{"formula": "Ti3CN2", "sg": "C2/m, #12", "xc": "GFN1-xTB (tight binding)", "volume [Å³/atom]": 9}
{"formula": "tantalum phosphide TaP", "sg": "P-6m2, #187", "xc": "optB88-vdW", "volume [Å³/atom]": 16}